Simulation summary

When HfAuCd2 (F-43m, no. 216) is calculated with DFT (r2SCAN) (remark: without LO-TO splitting), the top zone-centre optical mode is 140 cm^-1. We ran MACE-MPA-0 (machine-learned potential) on CaNiSn3 (I4mm, no. 107) (remark: without LO-TO splitting) and found that its top zone-centre optical mode is 224 cm^-1. We ran PET-MAD-S 1.6 (machine-learned potential) on AlB2-type TaB2 (P6/mmm) (-3% uniaxial strain along [11-20], other dimensions held) (remark: without LO-TO splitting) and found that its top zone-centre optical mode is 916 cm^-1. We ran DFT (PBEsol) on RbBeCl3 (Cmc21, no. 36) (+1.6% uniaxial deformation along [001]) (remark: without LO-TO splitting) and found that its top zone-centre optical mode is 627 cm^-1. When Mg3Y (Pm-3m, no. 221) is calculated with DFT (r2SCAN) (remark: without LO-TO splitting), the top zone-centre optical mode is 232 cm^-1. When BaMgTl3 (I-4m2, no. 119) is calculated with DFT (PBEsol) (remark: without LO-TO splitting), the top zone-centre optical mode is 169 cm^-1. When Mo3Au2 (I4/mmm, no. 139) is calculated with PET-OMAD-S (machine-learned potential) (remark: without LO-TO splitting), the top zone-centre optical mode is 239 cm^-1. We ran optB88-vdW on BaO3 (Aea2, no. 41) (pressure: 7.5 GPa) (remark: without LO-TO splitting) and found that its top zone-centre optical mode is 868 cm^-1.